Calculated properties

- Co3 Mn1 in P6_3/mmc, hexagonal: SevenNet-0 (machine-learned potential) (remark: doubtful: it relaxed to a cell whose proportions differ from the given one's by over 8%) energy relative to the R-3m structure -11.30 meV/atom
- SeS2 in P63/mmc: PET-OMat-S (machine-learned potential) (remark: doubtful: it includes the strain energy of another functional's geometry) energy relative to the R-3m structure 293.2 meV/atom
- Co3 Ta1 in I4/mmm, tetragonal: EAM (force field) energy relative to the R-3m structure 7.03 meV/atom
- 1T-titanium(IV) selenide: DFT-LDA (remark: doubtful: it includes the strain energy of another functional's geometry) energy relative to the R-3m structure -9.63 meV/atom
- thallium(I) hexafluoroantimonate in R-3, rhombohedral: WC (remark: doubtful: it includes the strain energy of another functional's geometry) energy relative to the R-3m structure -0.48 meV/atom
- Fe3 Ni1 in P4/mmm, tetragonal: WC (remark: doubtful: it includes the strain energy of another functional's geometry) energy relative to the R-3m structure 15.63 meV/atom
- dicesium oxide in Pnnm, orthorhombic: DFT-LDA (remark: doubtful: it includes the strain energy of another functional's geometry) energy relative to the R-3m structure 67.11 meV/atom
- palladium monoselenide in Fm-3m, cubic: PET-OMat-S (machine-learned potential) (remark: doubtful: it includes the strain energy of another functional's geometry) energy relative to the R-3m structure 2.55 meV/atom
- silver bismuth ditelluride in P4/mmm, tetragonal: WC (remark: doubtful: it includes the strain energy of another functional's geometry) energy relative to the R-3m structure 103.8 meV/atom
- Hf1 S1 Te1 in P2/m, monoclinic: r²SCAN (remark: doubtful: it includes the strain energy of another functional's geometry) energy relative to the R-3m structure -1.25 meV/atom
- Ag3 Au2 in P2/m, monoclinic: SCAN (remark: doubtful: it includes the strain energy of another functional's geometry) energy relative to the R-3m structure -11.15 meV/atom
- Eu1 Ni4 Sb2 in I4/mcm, tetragonal: HSE12s (remark: doubtful: it includes the strain energy of another functional's geometry) energy relative to the R-3m structure 46.21 meV/atom
- Ag3 Sr1 in P6_3/mmc, hexagonal: r2SCAN+SOC energy relative to the R-3m structure -18.19 meV/atom
- elemental phosphorus in R-3m, rhombohedral, started as C2/m: HSE06+D3(BJ) (remark: doubtful: it includes the strain energy of another functional's geometry) energy relative to the R-3m structure 0.02 meV/atom
- VO in P63mc: RPA@r2SCAN energy relative to the R-3m structure 75.11 meV/atom
- magnesium indium selenide in I-4, tetragonal: HSE03 (remark: doubtful: it includes the strain energy of another functional's geometry) energy relative to the R-3m structure 0.09 meV/atom